Computed values

Calculations on orthorhombic NiGe [Pnma, No. 62] (-1% biaxial strain in the (001) plane) with DFT (PBE) yield a longest center-to-vertex distance in the Ni coordination polyhedron of 2.840 angstrom and a perpendicular strain ε⊥ along the (001) normal of 1.009 %.

With DFT (PBE), we obtain for YZr2Ni3Al3 [Imm2] (+1.2% biaxial strain in the (001) plane) a longest center-to-vertex distance in the Ni coordination polyhedron of 2.806 angstrom and a perpendicular strain ε⊥ along the (001) normal of -1.058 %.